According to HSE06-D3(BJ)//r2SCAN+rVV10, the reaction O-H* + MoOCl4 → O-MoCl4(OH)* on amorphous Ta2O5 with 4.7 OH per 100 Å² of surface (1.27 nm² of surface per supercell) (remark: r2SCAN+rVV10 missed its lab check on barriers; one patch of a glass that a learned potential made; the slab has a lower form) has an E_TS − E(separated reactants) of -1.05 eV.
According to harmonic transition-state theory on rev-vdW-DF2, the surface reaction CH3C_ads → CH3_ads + C_ads over Rh(211) (remark: this method missed its lab check on barriers) has a log10 k_fwd (s⁻¹) at 200 °C of 0.3, a log10 k_fwd (s⁻¹) at 300 °C of 2.6, a log10 k_fwd (s⁻¹) at 400 °C of 4.2 and a lg(k_rev/s⁻¹) at 300 °C, site-normalised, unit coverages of 2.0.
At the r2SCAN meta-GGA level, cubic NiAl [Pm-3m] ((110)[001] shear at a constant hydrostatic pressure of 8 GPa, other stress components relaxed, stress and strain relative to the hydrostatic state) (remark: not checked against measurements; in r2SCAN an instability sets in before the peak) shows a theoretical shear strength at the first true-stress peak of 21.6 GPa and a shear strain (engineering) at peak stress of 24.5 %.
According to transition-state theory on r2SCAN+rVV10, the reaction Mo(CO)6 → Mo(CO)5* + CO at a full inhibitor layer of trimethoxy(phenyl)silane (bound by SiPh(OMe)3 + H* → SiC8H11O2* + CH4O; 2.1 per nm²), less one molecule per cell, on amorphous SiO2 with 4.1 OH per nm² (1.45 nm² cell, gas at 10 Pa) (remark: not checked against measurements; one patch of a glass that a learned potential made; the reference layer relaxed to a lower form; the slab has a lower form; with estimated vibrations) has a log₁₀ of the net reaction rate per surface site (s⁻¹) at 150 °C, side reactions ignored of -7.4, a log₁₀ of the net reaction rate per surface site (s⁻¹) at 250 °C, side reactions ignored of -6.0 and a log₁₀ of the net reaction rate per surface site (s⁻¹) at 350 °C, side reactions ignored of -5.1.
According to LAK on r2SCAN geometries, an O atom (bonded to 1 In, 1 Ga and 1 Zn; 2.75 Å from the defect) at an O vacancy holding two H (charge +2; as one H on metal and a hydroxyl; the missing O was bonded to 1 In, 1 Ga and 2 Zn; nearest metals Ga at 1.9 Å, Zn at 2.0 Å, Zn at 2.2 Å, In at 3.1 Å and Ga at 3.5 Å) in a-InGaZnO (In:Ga:Zn = 1:3:6) (remark: such values missed their lab check; a learned potential made the glass) has a ¹⁷O QCC (C_Q) of 4.05 MHz.
At the LAK + Landauer transport level, the Σ3 asymmetric tilt grain boundary in face-centred cubic iridium that joins an (11 11 -1) plane to an (115) plane about the [1-10] tilt axis (remark: the same calculation in r2SCAN missed its lab check; may include another fault beside the boundary) shows a RA product of 0.340 fΩ m², a R̄ (incident from (11 11 -1) grain) of 39.9 %, a R̄ (incident from (115) grain) of 40.9 % and a Landauer conductance per unit area of 1.186 ×10¹⁵ S/m².
At the rev-vdW-DF2//r2SCAN+rVV10 level, the reaction O-[C6H11]* + MoCl5 → O-MoCl4* + [C6H11]Cl at a full inhibitor layer of 3-hexyne (bound by hexyne + H* → C6H11*; 2.7 per nm²), less one molecule per cell, on a-MoO3 surface (4.1 OH nm⁻²) representing the native oxide of molybdenum (1.46 nm² of surface per supercell) (remark: not checked against measurements; a structure isn't fully relaxed; one patch of a glass that a learned potential made) shows a ΔE_rxn (separated reactants → adsorbed products) of 0.25 eV.
According to HSE06 on r2SCAN+rVV10 geometries, a 5-layer stack of BN in Ab Bc Ab Ca Ab stacking (stacking sequence read from the bottom up, capital letters denote anions) (remark: not checked against measurements) has a valence band edge vs. the vacuum level above the top surface (at 0.95 of the way along Γ→K) of -6.554 eV, a layer 1 character of the valence-band maximum (bottom layer = 1) of 0.00 %, a layer 2 character of the valence-band maximum (bottom layer = 1) of 0.00 %, a layer 3 character of the valence-band maximum (bottom layer = 1) of 8 %, a layer 4 character of the valence-band maximum (bottom layer = 1) of 76 % and a layer 5 character of the valence-band maximum (bottom layer = 1) of 16 %.
According to r2SCAN ΔSCF on r2SCAN+rVV10 geometries, a surface Hf atom (bonded to 7 O; 1.4 Å below the surface's top heavy atom; one of 3 alike) of clean m-HfO2(-111) (remark: its lab check passed, but had no case like this; less sure for a transition metal in a compound) has a ΔE_B(Hf 4f7/2) relative to the substrate line of -0.23 eV, a Hf 4f7/2 BE shift from the substrate line (initial-state part only) of -0.37 eV and a final-state (screening) contribution to the Hf 4f7/2 binding energy shift from the substrate line of 0.14 eV.
At the B2GP-PLYP-D3(BJ)//ωB97X-D3(BJ) level, the gas-phase reaction e + MnCl(CO)4 → CO⁺ + MnCl(CO)3 + 2e (remark: not checked against measurements) shows a thermodynamic threshold (T = 0 K) of 15.20 eV.
According to a collision-limit estimate on ωB97M-V//PBE0-D3(BJ), the gas-phase reaction Cr(CO)5(thf) → Cr(CO)5 + THF (thf: tetrahydrofuran) (remark: not checked against measurements) has a log10 of an upper bound on the high-pressure rate constant in s⁻¹ at 200 °C of 8.0, a log10 of an upper bound on the high-pressure rate constant in s⁻¹ at 300 °C of 9.8 and a log10 of an upper bound on the high-pressure rate constant in s⁻¹ at 400 °C of 11.2.
According to RPBE, a 4-atom Ta cluster on bare W-terminated WC(0001) (unreacted with the surface) (remark: the same calculation in r2SCAN+rVV10 missed its lab check) has an energy of the heaped or upright form less the flat-lying form of 0.87 eV.
According to rev-vdW-DF2, the reaction CH2NH2* → CHNH2* + H* on Co/Si-terminated CoSi(100) (remark: not checked against measurements) has a reaction energy at infinite separation of the adsorbed species of 0.27 eV.
According to rev-vdW-DF2//r2SCAN+rVV10, the etch step (*N)2(*NH)Si(NH2) + HF(g) → (*N)2(*NH)SiF + NH3(g) (HF replacing NH2, with a neighbouring group of the surface as the proton's relay) on a-Si3N4 surface model with 4.3 NH2 sites and 4.3 NH sites per nm² (initial coordination shell of the reacting Si: 4 N at 1.71, 1.71, 1.81 and 1.85 Å, scissile bond 1.71 Å, supercell area 1.16 nm²) (remark: not checked against measurements; one patch of a glass that a learned potential made; one site of one small amorphous model; the surface is metastable, as it has a lower form) has a reactant adsorption energy (negative if bound) of -0.57 eV.
According to scalar-relativistic r2SCAN, the aluminum–lanthanum neutral-atom pair in isolation (lowest-energy spin-unrestricted solution found) has a spin-squared expectation value ⟨S²⟩ at 2 Å of 0.00, a spin-squared expectation value ⟨S²⟩ at 2.2 Å of 0.00 and a spin-squared expectation value ⟨S²⟩ at 2.4 Å of 6.01.
At the r2SCAN meta-GGA level, a Zn atom (bonded to 4 O and 1 H; to 4 O without the defect; 2.15 Å from the defect) at an O vacancy holding one H (charge -1; as H on metal; the missing O was bonded to 3 In; nearest metals In at 1.6 Å, In at 1.9 Å, In at 2.1 Å, Zn at 3.0 Å and Zn at 3.3 Å) in amorphous InGaZnO4 of low density (4.75 g/cm³) (remark: not checked against measurements; a learned potential made the glass; it may ionize in a larger cell; metals trap two of the electrons, and in HSE06 such forms are almost never as stable as charge +1; without the cell's charged background, about 0.2 eV higher per unit of positive charge; with the core hole its sign may differ) shows a Zn 1s binding energy shift in the initial-state approximation, relative to the Zn mean in the pristine film of -0.34 eV and a Zn 1s binding energy shift in the initial-state approximation, relative to the same atom without the defect of -0.24 eV.